Simulation summary

bare Cu(100), ordered monolayer of the thiol C6H5F9S (R-SH → RS* + ½ H2, R = 1H,1H,2H,2H-perfluorohexyl), 3.16 molecules per nm², 1 per cell by optB88-vdW on rev-vdW-DF2 geometries (remark: not checked against measurements; noisy by about 0.05 eV) -> work function of the uncoated surface 4.87 eV
gaseous YCl2(OSiMe3), name: dichloro(trimethylsiloxo)yttrium by ωB97M-V without VV10//ωB97X-D3(BJ) -> dipole moment 2.65 D
F-modified Ge(100) (6.3 F atoms/nm² added to the clean p(2×2) buckled-dimer surface), recoil ejection of GeF from the surface, whole GeF group kicked along the outward surface normal, 3 Ge–Ge bonds to the surface, group's Ge atom 1.64 Å below the topmost atom, 1.28 nm² cell, 0 K by r2SCAN+rVV10 on r2SCAN geometries (remark: the same calculation in r2SCAN missed its lab check on differences between elements' cohesive energies) -> frozen-atom removal energy (to take neutral GeF far away with every atom frozen) 4.90 eV
reaction Al(CH3)2Cl* → Al(CH3)Cl* + CH3* on Al-terminated RuAl(100) whose surface already holds 6.5 CH3 per nm², supercell area of 1.07 nm² by r2SCAN+rVV10//rev-vdW-DF2 (remark: the same calculation in rev-vdW-DF2 missed its lab check on clean surfaces' barriers; the saddle has no imaginary mode on a rigid slab; the layer rearranges into a higher form than its reference, and a lower one may exist; it binds differently on the clean surface) -> energy of the transition state less that on the clean surface, both relative to the gas 1.41 eV
reaction CoCp2* → Co(Cp)* + (Cp)* on Co/Si-terminated CoSi(100) precovered with 20.5 Co per nm², supercell area of 1.56 nm² by optB88-vdW//rev-vdW-DF2 (remark: the same calculation in rev-vdW-DF2 missed its lab check on clean surfaces' barriers; the path may rise further; only an estimate, as no saddle converged) -> energy of the transition state relative to the gas-phase reactant -0.63 eV
W (Pm-3n), Mo_{W}, most stable of the symmetry-inequivalent sites by optB86b-vdW on r2SCAN geometries (remark: not checked against measurements) -> solution energy (against bulk Mo) 0.07 eV
bare m-ZrO2(-111) surface, surface Zr atom (bonded to 6 O, and to F of the adsorbate; 1.3 Å below the adsorbate-free surface's top heavy atom; one of 2 alike) beside intact adsorbed BF3, adsorbed at a surface density of 0.75 × 10¹⁴ per cm² by r2SCAN ΔSCF on r2SCAN+rVV10 geometries (remark: its lab check passed, but had no case like this; less sure for a transition metal in a compound) -> core-level Zr 3d5/2 binding-energy shift (relative to the substrate's own line) 0.20 eV, initial-state part of the Zr 3d5/2 shift (relative to the substrate's own line) 0.09 eV, final-state (screening) part of the Zr 3d5/2 shift (relative to the substrate's own line) 0.11 eV
Si etch reaction in which OH⁻(aq) accompanied by N(CH3)4⁺(aq) cleaves the Si-Si bond of the model cluster SiH(OH)2-SiH3, microsolvated by 3 additional H2O, c(preassociated etchant) = 1 mol/L, associative path by B3LYP-D4/C-PCM (remark: this method missed its lab check; rough, as its top isn't a saddle) -> Gibbs energy rise at 25 °C (between the two points that set ωB97M-V's barrier) 68.5 kJ/mol